First-principles data

| crystal | symmetry | theory | result |
|---|---|---|---|
| Cu2GaCl6 | P-1 | r2SCAN+rVV10 | net moment 0.00 μB/atom |
| C<sub>8</sub>H<sub>7</sub>F<sub>3</sub>O | P2<sub>1</sub>2<sub>1</sub>2<sub>1</sub> | r2SCAN+SOC | valence spin splitting 0.00 meV; conduction spin splitting 0.00 meV |
| SnAsN | P21/c | r2SCAN+rVV10 | reflectance (450 nm) 57 %; reflectance (550 nm) 55 %; reflectance (633 nm) 50 %; reflectance (650 nm) 49 % |
| KLiAgCl3 | P21/m | r2SCAN+rVV10 | quadrupole coupling size (Li) 0.036 MHz; highest NQR line (Li) 0.018 MHz; field gradient Vzz (Ag) 3.79 ×10²¹ V/m²; field gradient's asymmetry (Ag) 0.18 |
| BiGaCa<sub>2</sub>P | P2<sub>1</sub>/m | r2SCAN+rVV10 | reflectance (450 nm) 35 %; reflectance (550 nm) 36 %; reflectance (633 nm) 37 %; reflectance (650 nm) 38 % |
| C<sub>3</sub>H<sub>6</sub>ClN<sub>3</sub>O<sub>4</sub> | Cmc2<sub>1</sub> | r2SCAN+rVV10 | electrons per atom (filled shells, C 2p) 2.4; band centre from the valence band top (filled shells, C 2p) -5.10 eV; electrons per atom (filled shells, H 1s) 0.5; band centre from the valence band top (filled shells, H 1s) -5.66 eV; electrons per atom (filled shells, O 2p) 4.3; band centre from the valence band top (filled shells, O 2p) -3.64 eV |
| Ag<sub>10</sub>Ge<sub>3</sub>S<sub>11</sub> | P-1 | r²SCAN | band centre from the valence band top (filled shells, S 3p) -3.22 eV |
| Zr<sub>3</sub>Lu<sub>4</sub>O<sub>12</sub> | P1 | r²SCAN | elastic constant (C44) 88.5 GPa; elastic constant (C55) 98.8 GPa; elastic constant (C66) 92.8 GPa; elastic constant (C14) -11.9 GPa; elastic constant (C15) 5.1 GPa; elastic constant (C16) -3.9 GPa |